Calculated properties

Al3Mg3RhSi2 (space group P-62m); DFT (r2SCAN) (remark: doubtful); N(E) within ~0.2 eV of E_F 0.363 states/eV per atom
KO3Ru (space group R-3m); SevenNet-l3i5 (machine-learned potential); VRH shear modulus G 19.40 GPa; E_Hill 52.91 GPa; elastic modulus C11 131.8 GPa; elastic modulus C12 94.30 GPa; elastic modulus C13 31.04 GPa; elastic modulus C33 69.77 GPa
AlCo2 (space group Cmmm), (100) surface, t_film = 4.0 Å; MEAM (force field); surface energy per unit area 2.01 J/m2
Ni7Pd (space group R-3m); DFT (PBEsol); formation energy per atom 0.06 eV atom⁻¹
BiSb3SeTe5 (space group Cm), nanosheet, 1-layer-thick film; PET-OMAD-S+D3(BJ) (machine-learned potential); formation energy per atom -0.02 eV atom⁻¹
AsCa2Cu2P (space group P-6m2), (11-20) surface, t_film = 8.1 Å; N12-SX; calculated lowest direct bandgap 1.421 eV
Ag4SnBi (space group F-43m), neutral H interstitial, 24-atom cell, from the pure elements; DFT (r2SCAN); formation energy 0.49 eV
GaInMn (space group Amm2); MACE-MPA-0 (machine-learned potential); average volume per atom 19.1 Å³ per atom
Ag6La5Sr, (010)-oriented film, film thickness ~8 Å, {110}-oriented with respect to the parent cubic axes; DFT (PBEsol) (remark: doubtful); N(E) within ~0.2 eV of E_F 1.146 states/eV per atom
Zr2O (space group P-31m), neutral O vacancy (site 2 of 2), 27-atom cell; DFT (r2SCAN); mean outward displacement of first-shell atoms from the defect site 0.024 Å; max. displacement of host atoms 0.036 Å
CoFe2Ni3 (space group Cmmm), (010) surface, t_film = 20.9 Å; hybrid DFT (HSE06); N(E) within ~0.2 eV of E_F 0.335 states/eV per atom; spin polarization P close to the Fermi level -30.58 %; maximum local spin moment 3.418 μ_B
Ag2CuSbSe4 (space group I-42m), (100) surface, 11.5 Å film; rev-vdW-DF2; E_vac − E_F 5.02 eV
nickel titanium trioxide (space group R3c), copper substitutional on nickel, 1 in every 8 substituted; DFT (r2SCAN) (remark: not the ground state; doubtful); calculated largest eigenvalue gap in the neighborhood of the Fermi level 1.343 eV; calculated ε(lowest unoccupied) − ε(highest occupied) 0.000 eV
alpha-cristobalite germanium(IV) oxide, (001) surface, t_film = 7.2 Å; DFT (PBEsol); surface energy per unit area 1.55 J/m2
Mo6Nb2W (space group C2/m), (100) surface, t_film = 18.2 Å; DFT (r2SCAN); N(E) within ~0.2 eV of E_F 0.672 states/eV per atom
chalcopyrite silver indium disulfide (space group I-42d), niobium substitutional on indium, 1 in every 10 substituted; DFT (r2SCAN); total magnetic moment per cell 1.926 μ_B; maximum local spin moment 1.144 μ_B
MnSb2Sr (space group P4/nmm), (100) surface, t_film = 6.5 Å; DFT (r2SCAN) (remark: not the ground state); magnetization M 0.67 Bohr magnetons per atom
BiGaPd2Ti2 (space group I-42d), (110) surface, t_film = 6.5 Å; DFT (r2SCAN); surface energy per unit area 1.55 J/m2
Cu5Sc (space group F-43m), neutral copper monovacancy (16-fold site), in the copper-rich limit, using a cell of 48 atoms; optB86b-vdW (remark: doubtful: it includes the strain energy of another functional's geometry); formation energy 1.38 eV
Ni2P2Yb (space group I4/mmm), (100) surface, t_film = 11.5 Å; r2SCAN+rVV10; surface energy per unit area 1.83 J/m2
HgPbSe6Sn4 (space group C2/m); PET-MAD-S 1.6 (machine-learned potential); maximum zone-centre phonon frequency ω_max of the modelled cell 141.8 1/cm; alloy formation enthalpy from the C2/m parent compounds Sn5HgSe6 and Pb5HgSe6 2.005 meV per atom
AlGaGeMgN4 (space group Ima2); DFT (r2SCAN); median ħω of optical transitions 8.103 eV; alloy formation enthalpy from the Amm2 parent compounds MgGa2GeN4 and MgAl2GeN4 0.164 meV per atom
RhS3Sb, iridium substitutional on rhodium in a sheet, 1 in every 8 substituted; r2SCAN+rVV10; E_vac − E_CBM 4.76 eV
VMnAl2 (space group F-43m), (110) surface, 16.6 Å film; r2SCAN+rVV10 (remark: doubtful); E_vac − E_F 4.55 eV